Simulation summary

formula & space group & case & functional & remark & result \\
\hline
In8As7P & F-43m & free carriers (electrons) & HSE06 + SOC & - & highest power factor over relaxation time (300 K) 0.68 ×10¹⁰ W/(m K² s); highest power factor over relaxation time (600 K) 1.9 ×10¹⁰ W/(m K² s); highest power factor over relaxation time (900 K) 3.6 ×10¹⁰ W/(m K² s) \\
VCu3O4 & I-42m & positive charge carriers (holes) & HSE06 + SOC & - & highest power factor over relaxation time (300 K) 19 ×10¹⁰ W/(m K² s); highest power factor over relaxation time (600 K) 29 ×10¹⁰ W/(m K² s); highest power factor over relaxation time (900 K) 29 ×10¹⁰ W/(m K² s) \\
K2Li(NH2)3 & P42/m & electrons & HSE06 + SOC & - & highest power factor over relaxation time (300 K) 3.0 ×10¹⁰ W/(m K² s); highest power factor over relaxation time (600 K) 8.4 ×10¹⁰ W/(m K² s); highest power factor over relaxation time (900 K) 15 ×10¹⁰ W/(m K² s) \\
1T-ZrS2 & - & positive charge carriers (holes) & HSE06 + SOC & - & highest power factor over relaxation time (300 K) 11 ×10¹⁰ W/(m K² s); highest power factor over relaxation time (600 K) 25 ×10¹⁰ W/(m K² s); highest power factor over relaxation time (900 K) 52 ×10¹⁰ W/(m K² s) \\
AgBSe2 & C2/c & positive charge carriers (holes) & r²SCAN + SOC & - & highest power factor over relaxation time (300 K) 12 ×10¹⁰ W/(m K² s); highest power factor over relaxation time (600 K) 28 ×10¹⁰ W/(m K² s); highest power factor over relaxation time (900 K) 43 ×10¹⁰ W/(m K² s) \\
RhY2SbO7 & Imma & free carriers (electrons) & r²SCAN + SOC & - & highest power factor over relaxation time (with a coefficient of at least 100 microvolt per K, 300 K) 4.4 ×10¹⁰ W/(m K² s) \\
Sn7TiO16 & Immm & free carriers (electrons) & HSE06 + SOC & - & highest power factor over relaxation time (with a coefficient of at least 100 microvolt per K, 300 K) 2.1 ×10¹⁰ W/(m K² s); highest power factor over relaxation time (with a coefficient of at least 100 microvolt per K, 600 K) 7.1 ×10¹⁰ W/(m K² s) \\
BaAs2O6 & P-31m & free carriers (electrons) & r²SCAN + SOC & - & highest power factor over relaxation time (300 K) 2.9 ×10¹⁰ W/(m K² s); highest power factor over relaxation time (600 K) 7.8 ×10¹⁰ W/(m K² s); highest power factor over relaxation time (900 K) 14 ×10¹⁰ W/(m K² s) \\
GaS & R-3m & free carriers (electrons) & r²SCAN + SOC & - & highest power factor over relaxation time (with a coefficient of at least 100 microvolt per K, 300 K) 18 ×10¹⁰ W/(m K² s) \\
PdBr2 & C2/c & positive charge carriers (holes) & r²SCAN + SOC & The undoped crystal's own electrons and holes change the coefficient by 10 μV/K or more up to 10¹⁸ per cm³ at 600 K and up to 10¹⁹ at 900 K, and the second set's often at heavier doping and lower temperature too. Those values, of which some even have their sign reversed, hang on the gap, and on giving electrons and holes the same relaxation time. r2SCAN usually makes a gap too narrow. HSE06 gives these bands a gap of 1.84 eV & highest power factor over relaxation time (with a coefficient of at least 100 microvolt per K, 300 K) 8.9 ×10¹⁰ W/(m K² s) \\
stannite SnHgCu2S4 & - & free carriers (electrons) & r²SCAN + SOC & The undoped crystal's own electrons and holes change the coefficient by 10 μV/K or more up to 10¹⁸ per cm³ at 300 K, up to 10¹⁹ at 600 K and up to 10¹⁹ at 900 K, and the second set's often at heavier doping and lower temperature too. Those values hang on the gap, and on giving electrons and holes the same relaxation time. r2SCAN usually makes a gap too narrow. HSE06 gives these bands a gap of 0.70 eV & highest power factor over relaxation time (with a coefficient of at least 100 microvolt per K, 900 K) 7.3 ×10¹⁰ W/(m K² s) \\
AlYC & Cmcm & free carriers (electrons) & HSE06 + SOC & - & highest power factor over relaxation time (300 K) 1.4 ×10¹⁰ W/(m K² s); highest power factor over relaxation time (600 K) 3.8 ×10¹⁰ W/(m K² s); highest power factor over relaxation time (900 K) 5.5 ×10¹⁰ W/(m K² s) \\